With PET-OMat-S (machine-learned potential), we obtain for SnGaCo3S2 (space group R-3m) a bulk modulus B of 108 GPa.

With GGA-PBE, we obtain for Mn4SeTe3 (space group P4mm) ((001)-plane biaxial strain: -0.5%) a net magnetization of 0.0 Bohr magnetons per atom.

With WC, we obtain for LaCsCl4 (space group R-3m) (pressure: 1.5 GPa) a softest optical mode frequency at q = 0 (negative if unstable) of 45.49 1/cm.

Calculations on Ti2ZrBa3O9 (space group P4/mmm) ((100)-plane biaxial strain: +1.5%) with HSE03 yield a computed bandgap energy of 3.0 eV.

With GGA-PBEsol, we obtain for AgNa2KO2 (space group I4mm) (remark: doubtful) an orientationally averaged effective hole mass (harmonic average) of 1.998 m_0.

With PBE+U, we obtain for Co2TcO4 (space group Imma) a highest spin moment of any atom of 2.720 μ_B.

With GGA-PBE, we obtain for Ge2HfTiO6 (space group P4/mmm) a lattice constant a of 4.016 Å, a unit cell dimension c of 7.930 Å, a crystallographic density Dx of 6.071 g/cm³ and a nearest-neighbor distance averaged over all atoms of 2.114 Å.

Calculations on Sn3In7Pd2 (space group P3m1) with PET-OMat-S (machine-learned potential) yield a volume of 26 Å³/atom.

Calculations on Hg2STe (space group P-4m2) (+0.5% uniaxial strain along [001]) with Stillinger-Weber (force field) yield an energy difference ΔE with respect to the unstrained lattice of 0.074 meV atom⁻¹ and a uniaxial normal stress (compression negative) of 0.164 GPa.

Calculations on L12 Cu3Fe (space group Pm-3m) with GGA-PBE (remark: not the ground state) yield a crystallographic density Dx of 8.357 g/cm³, a nearest-neighbor distance averaged over all atoms of 2.587 Å, a lattice constant a of 3.659 Å and an average nearest-neighbor distance at the 12-coordinate Fe site of 2.587 Å.

Calculations on CoAl (space group P213) (+3% biaxial strain in the (111) plane) with PET-MAD-S 1.6 (machine-learned potential) yield a volume of 12 Å³/atom.

Calculations on Hf2CS MAX phase (space group P63/mmc) with optB86b-vdW yield a computed bandgap energy of 0.0 eV.